bare W(110), reaction Hf(NEtMe)4 → Hf(NEtMe)3* + NEtMe* (Hf(NEtMe)4 = tetrakis(ethylmethylamido)hafnium) at a full inhibitor layer of butanethiol (bound by BuSH → C4H9S* + ½ H2; 6.1 per nm²), 1.48 nm² cell / r2SCAN+rVV10 (remark: not checked against measurements; a surface atom is drawn up, over an unknown barrier; from a constrained structure, not a true saddle) / transition-state energy (relative to the separated reactants) 9.70 eV / activation barrier (from the adsorbed state) 10.29 eV / shift of the transition-state energy by the inhibitor (inhibited less uninhibited surface, each at its best site) 12.97 eV
clean Ru(0001), reaction Ta(NtBu)(NMe2)3 → C10H26N4Ta* + H* (by C-H scission; Ta(NtBu)(NMe2)3 = (tert-butylimido)tris(dimethylamido)tantalum) at a full inhibitor layer of butanethiol (bound by BuSH → C4H9S* + ½ H2; 5.7 per nm²), less one molecule per cell,, 1.57 nm² surface unit cell / rev-vdW-DF2//r2SCAN+rVV10 (remark: not checked against measurements) / reaction energy (from the separated reactants to the adsorbed products) 1.53 eV
bare TiN(100), reaction SiMe2(nOct)(NMe2) → C12H28NSi* + H* (by C-H scission, with the H going to the surface's N; SiMe2(nOct)(NMe2) = (dimethylamino)dimethyl(octyl)silane), 1.78 nm² cell, gas at 10 Pa / transition-state theory on optB88-vdW//r2SCAN+rVV10 (remark: r2SCAN+rVV10 missed its lab check on sticking probabilities; crowded by its periodic images; with estimated vibrations) / log10 of the rate constant of the reaction from the adsorbed state in s⁻¹ (250 °C) 1.5
Cl-covered α-cristobalite SiO₂(101) (Cl coverage 4.9 nm⁻²), reaction RuCp2 → Ru(C5H5)* + C5H5* (opening one of the surface's Si-O bonds; RuCp2 = bis(cyclopentadienyl)ruthenium), 1.63 nm² surface unit cell / HSE06-D3(BJ)//r2SCAN+rVV10 (remark: not checked against measurements; other bonds change too) / reaction energy (from the separated reactants to the adsorbed products) 5.23 eV
amorphous HfO2 with 6.7 F per nm², reaction F* + HfCl4 → Cl* + HfFCl3 at a full inhibitor layer of aniline (bound by aniline → aniline*; 3.3 per nm²), less one molecule per cell,, 1.19 nm² cell / rev-vdW-DF2//r2SCAN+rVV10 (remark: not checked against measurements; one patch of a glass that a learned potential made; the slab has a lower form) / transition-state energy (relative to the separated reactants) -0.99 eV / activation barrier (from the adsorbed state) 0.03 eV / shift of the transition-state energy by the inhibitor (inhibited less uninhibited surface, each at its best site) -0.16 eV / reaction energy (from the separated reactants to the adsorbed products) -1.82 eV / reaction energy (from the separated reactants to the separated products) -0.11 eV
bare Cu(111), reaction Mn(iPr-amd)2 → C16H33MnN4* + H* (by C-H scission; Mn(iPr-amd)2 = bis(N,N'-diisopropylacetamidinato)manganese), 1.48 nm² cell / r2SCAN+rVV10 (remark: this method missed its lab check on barriers; crowded by its periodic images; the adsorbed molecule has a nearly broken bond) / activation barrier (from the adsorbed state) 1.03 eV
Mo(110)-(2×1)-O (0.5 ML, threefold hollow sites), reaction Ru(EtCp)2 → C14H17Ru* + H* (by C-H scission, on the surface's metal atoms; Ru(EtCp)2 = bis(ethylcyclopentadienyl)ruthenium) at a full inhibitor layer of (dimethylamino)trimethylsilane (bound by SiMe3(NMe2) → SiC3H9* + C2H6N*; 1.1 per nm²), 1.82 nm² surface unit cell / r2SCAN+rVV10 (remark: an unconfirmed saddle; the inhibitors move aside, over an unknown barrier) / reacting C-H distance at the transition state 1.59 Å / reacting H-Mo distance at the transition state 1.84 Å / reacting C-Mo distance at the transition state 2.27 Å
a-Al₂O₃ (F coverage: 7.2 nm⁻²), reaction Ru(PhEt)(Et-chd) → Ru(PhEt)* + Et-chd (Ru(PhEt)(Et-chd) = (1-ethyl-1,4-cyclohexadiene)(ethylbenzene)ruthenium), 1.11 nm² slab cell, gas phase at 10 Pa / transition-state theory on rev-vdW-DF2//r2SCAN+rVV10 (remark: this method missed its lab check on sticking probabilities; a higher saddle may lie on the way; a lower path may exist; crowded by its periodic images; one patch of a glass that a learned potential made; the saddle may be that of another motion; the slab has a lower form) / Arrhenius activation energy of the reaction from the adsorbed state (250 °C) 2.25 eV / log10 of the rate constant of the reaction from the adsorbed state in s⁻¹ (250 °C) -6.1 / log10 of the reverse rate constant in s⁻¹ (250 °C) 9.8 / log10 of the reaction probability per collision (250 °C) -13.7